{"formula": "hydroxylated MgO(111), with 13.1 bridging OH per nm²", "case": "C atom (in C5H5MgO3; bonded to H, O and 2 C; one of 2 alike) of the adsorbed product of the step O-Mg(C5H5)* + O3 → O-Mg(C5H5O3)* (earlier: MgCp2 binds at O-H and loses Cp as CpH), coverage 1.09 per nm²", "xc": "r²SCAN ΔSCF on r²SCAN+rVV10 geometries", "remark": "not checked against measurements; the product may have lower forms", "C 1s CLS (zero at C attached to H, 2 C and Mg in gas-phase Mg(Cp)2) [eV]": -0.64, "initial-state contribution to the C 1s core-level shift relative to C bonded to H, 2 C and Mg in gaseous MgCp2 [eV]": -0.12, "final-state (screening) contribution to the C 1s binding-energy shift relative to C bonded to H, 2 C and Mg in gaseous MgCp2 [eV]": -0.52}
{"formula": "O vacancy near the interface of SiO₂ with the polar basal-plane faces of 4H-SiC, model 3", "case": "3.2 Å into the amorphous SiO₂ from interface 1, the Si face (0001) of 4H-SiC against SiO₂, site bonded to 2 Si", "xc": "HSE06 hybrid DFT", "remark": "one site in one model; one charge is only metastable; this method missed its lab check", "E_vert(-2 → -1) − EV in 4H-SiC [eV]": 2.44, "Franck-Condon relaxation energy in charge state -1 after the vertical transition from -2 [eV]": 1.14, "configuration-coordinate difference ΔQ between the -1 and -2 charge states [amu^½ Å]": 3.0}
{"formula": "clean GaN(101̄0) with one Si atom substituted at the nearest same-type surface site not bonded to the reaction site", "case": "reaction NH3(g) → NH2* + H* (dissociative adsorption; NH2 goes to the Ga atom and H to the N atom) at two bonded surface atoms (bare Ga and bare N), 1.32 nm² simulation cell", "xc": "HSE06-D3(BJ)//r²SCAN+rVV10", "remark": "r2SCAN+rVV10 missed its lab check on barriers; the adsorbed state is at another site", "forward reaction barrier from the adsorbed state [eV]": 1.10}
{"formula": "single Ag adatom on 1L-MoSe₂", "case": "no chemical reaction with the support", "xc": "rev-vdW-DF2", "remark": "the same calculation in r2SCAN+rVV10 missed its lab check", "Eb = E_slab + E_atom − E_slab+atom [eV]": 0.70}
{"formula": "Ti-substituted Hf₀.₂₅Zr₀.₇₅O₂ with the tetragonal P42/nmc structure and an Ti cation fraction of 6.25%", "case": "0 GPa, Zr₂₃Hf₇Ti₂O₆₄ quasirandom supercell, single configuration", "xc": "DFT-LDA", "remark": "not checked against measurements", "shortest pseudocubic lattice parameter [angstrom]": 5.013, "pseudocubic lattice parameter bpc, with apc ≤ bpc ≤ cpc [angstrom]": 5.018, "longest pseudocubic axis [angstrom]": 5.104}
{"formula": "α-cristobalite SiO2(101) with 4.9 single silanols per nm²", "case": "C atom (in C5H14OSbSiTe; bonded to 2 H, O and C) of the adsorbed product of the step O-Sb(OEt)2* + Te(SiMe3)2 → O-Sb(OEt)(Te(SiMe3))* + SiMe3(OEt) (earlier: Sb(OEt)3 binds at O-H and loses OEt as EtOH), coverage 0.61 per nm²", "xc": "HSE06 ΔSCF on r²SCAN+rVV10 geometries", "remark": "not checked against measurements; the product may have lower forms; less sure, as electrons probably drifted into a level that the hole pulls down", "core-level C 1s binding-energy shift (relative to C bonded to 2 H, O and C in gaseous Sb(OEt)3) [eV]": 0.13}
{"formula": "Cl interstitial in amorphous In-Ga-Zn-O (In:Ga:Zn = 1:2:1)", "case": "site-averaged", "xc": "HISS + transition-state theory with r²SCAN prefactors", "remark": "a learned potential made the glass; not checked against measurements; a lower hop is often missed; one hop doesn't show how mobile it is", "decimal logarithm of the per-second rate for Cl hopping to another site over the lowest barrier, charge -1, at 100 °C": -5.9, "decimal logarithm of the per-second rate for Cl hopping to another site over the lowest barrier, charge -1, at 250 °C": -0.5, "decimal logarithm of the per-second rate for Cl hopping to another site over the lowest barrier, charge -1, at 400 °C": 2.4}
{"formula": "Si(110) slab with H atoms on the remaining surface sites", "case": "band of the bend of SiH bonded to three Si (8 modes per cell) at the reacting site after the step GeCl4(g) → GeCl3* + Cl* (at two bonded surface atoms (bare Si and bare Si)), slab model with a cell area of 1.3 nm²", "xc": "r²SCAN+rVV10", "remark": "not checked against measurements; the product may have lower forms", "out-of-plane IR intensity per cell [km/mol]": 3.7}